Computed values

According to PET-OMat-S (machine-learned potential), In4PAs3 (I-42m) has a wavenumber of the lowest-lying optical phonon at the Brillouin zone centre (negative if imaginary) of 55.84 1/cm.